DFT results

Within DFT-HSE06, Cr$_2$NaRb$_3$O$_8$ in P$\bar{3}$m1 is found to have a theoretical direct band gap of 4.54 eV and a theoretical E$_g$^SOC of 4.54 eV.